Co3AlSi5 (space group P-1) by vdW-DF3-opt1 -> DOS within ~0.4 eV of E_F 0.475 states/eV per atom
orthorhombic Ti3Fe (space group Cmcm), neutral titanium vacancy (15-fold site), 24-site supercell, μ_Fe at the Fe-rich limit by PET-OMat-S (machine-learned potential) -> energy of formation 2.16 eV
Mg3Ag4Al (space group R-3m), neutral Ag vacancy (14-fold site), 32-atom cell, from the pure elements by DFT-PBEsol -> energy of formation 0.87 eV
D024 TiPt3, copper incorporated on the platinum sublattice (site 2 of 2), site fraction 1/24 by r2SCAN+SOC (remark: doubtful: it includes the strain energy of another functional's geometry) -> substitution energy E_sub 0.63 eV
YbCu2Si2 (space group I4/mmm), (100) surface, 7.8 Å film by DFT (r2SCAN) (remark: doubtful) -> DOS within ~0.2 eV of E_F 1.137 states/eV per atom
tetragonal IrWO4 (space group I41md) by DFT (r2SCAN) -> DOS within ~0.4 eV of E_F 0.454 states/eV per atom
SrMgAgAl2 (space group Imm2), (010) surface, 9.0 Å film by DFT-PBEsol -> work function 3.32 eV
dugganite-type Pb3Mn3P2TeO14, neutral oxygen vacancy (site 1 of 3), supercell size: 46 atoms by hybrid DFT (HSE06) (remark: not the ground state) -> average outward breathing displacement of the defect's nearest neighbours -0.131 Å, largest atomic shift in the host crystal 0.757 Å
monoclinic Y4ScSe7 (space group Cm), neutral scandium-on-yttrium antisite (site 2 of 4), 36 atoms per supercell, pure elements as reference by DFT (r2SCAN) -> energy of formation 0.56 eV
cubic TaFe (space group Pm-3m), (1 1 0) facet, 10.7 Å thick film by SCAN+rVV10 -> calculated E_gap 0.00 eV
tetragonal V3Ni2 (space group I4/mmm), (1 0 1) facet, 9.9 Å thick film by SCAN+rVV10 -> DOS within ~0.2 eV of E_F 1.169 states/eV per atom
tetragonal Rh3Pd (space group P4/mmm), (1 1 0) facet, 5.7 Å thick film by HISS (remark: doubtful: it includes the strain energy of another functional's geometry) -> γ_surf 2.29 J/m^2